Calculated properties

Q: What does r²SCAN give for the Co₂AlGe₂ (112̄0) surface in #164 (no spin)?
A: The surface energy is 1.39 J/m^2.

Q: What does GGA-PBEsol give for MgRh₂Sn₄ in #166?
A: The mass density is 7.74 g/cm^3, the energy relative to competing phases is 54 meV/atom and the DOS(EF) is 0.43 per eV per atom.

Q: What does HSE give for Ag₂Cr₃Hf₄Si₃O₂₄ in #155?
A: The theoretical smallest valence-to-conduction band separation at the same k-point is 2.84 eV.

Task: estimate the r2SCAN+rVV10 result for BeInAsTe in #160 (temperature: 300).
Answer: largest eigenvalue of κ_lat (r2SCAN, phonon BTE, T = 300 K) 15.93 W/(m K), r2SCAN-BTE orientationally averaged lattice thermal conductivity at 300 K in the isotopically pure limit 14.27 W/(m K), 4-phonon to total scattering rate ratio for heat-carrying modes (phonon BTE, r2SCAN, 300 K) 15.8 %, κ-weighted median phonon MFP (r2SCAN, BTE, 300 K) 105.4 nm, aa component of the lattice thermal conductivity tensor at 300 K (BTE with r2SCAN force constants) 15.93 W/(m K) and b-axis κl at T = 300 K obtained by solving the BTE with the r²SCAN functional 15.93 W/(m K)

Task: estimate the r²SCAN result for AlS in Pnma.
Answer: atomic volume 22.5 Å^3/atom

Task: estimate the r²SCAN result for BaSr₅O₆ in #12.
Answer: largest eigenvalue of κ_lat (r2SCAN, phonon BTE, T = 300 K) 5.00 W/(m K)

Q: What does r²SCAN give for TlSbTeSe in #160?
A: The formation energy from the elements is -0.32 eV/atom.

Q: What does r²SCAN give for the BaPd₂Al₂ (001) surface in #139?
A: The WF is 1.63 eV.

Q: What does r2SCAN+rVV10 give for Rb₂Li₂Mg₃H₃F₇ in #107?
A: The G is 46 GPa and the Young's modulus of elasticity is 110 GPa.

Task: estimate the GGA-PBEsol result for CoRu₃B₆ in #156.
Answer: mass density 7.98 g/cm^3, energy relative to competing phases 44 meV/atom and DOS(EF) 0.15 per eV per atom

Q: What does r2SCAN+rVV10 give for La3MgO in Pm-3m?
A: The net spin moment is 0.00 μB per atom.

Task: estimate the phonons alone in r2SCAN, at 300 K result for Ti₄In₂B₂C in #166 (spin-orbit: if heavy).
Answer: phonon contribution to the electrical resistivity at 300 K at the r2SCAN level, with any spin-orbit coupling (SOC) correction included 14.72 uOhm cm and electron mean free path λ at 300 K (r2SCAN, with any SOC correction) 14.2 nm